GdAlO2 [P4/mmm]; r2SCAN; site magnetic moment (max.): 6.90 μ_B; Js: 0.00 T; absolute spin polarisation at the Fermi level: 0.00 %; FM stabilisation energy against the most favourable competing order: -5 meV per magnetic atom
AsCo3Ge2Zr3 [P-62m]; r2SCAN; site magnetic moment (max.): 1.34 μ_B; Js: 0.00 T; absolute spin polarisation at the Fermi level: 0.00 %; FM stabilisation energy against the most favourable competing order: -43 meV per magnetic atom
TiMn3RuP4 [Cmcm]; r2SCAN+rVV10; site magnetic moment (max.): 2.81 μ_B; Js: 0.00 T; absolute spin polarisation at the Fermi level: 0.00 %; FM stabilisation energy against the most favourable competing order: -154.6 meV per magnetic atom
In5SrV3 [P4/nmm]; r2SCAN; site magnetic moment (max.): 1.71 μ_B; Js: 0.01 T; absolute spin polarisation at the Fermi level: 4 %
Ac4Mn3NiO12 [C2/m]; r2SCAN+U; site magnetic moment (max.): 3.79 μ_B; Js: 0.61 T; FM stabilisation energy against the most favourable competing order: 26 meV per magnetic atom
BaCl4Cu [Cmc21]; r2SCAN+rVV10; site magnetic moment (max.): 0.51 μ_B; Js: 0.00 T; FM stabilisation energy against the most favourable competing order: -56 meV per magnetic atom
CrF7Mn [C2221]; r2SCAN+U+rVV10 (remark: the magnetic order is undecided); site magnetic moment (max.): 2.39 μ_B; Js: 0.00 T; FM stabilisation energy against the most favourable competing order: -2 meV per magnetic atom
MnAlZrO5 [Cmc21]; r2SCAN+U (remark: the magnetic order is undecided); site magnetic moment (max.): 3.28 μ_B; Js: 0.49 T; FM stabilisation energy against the most favourable competing order: 0.0 meV per magnetic atom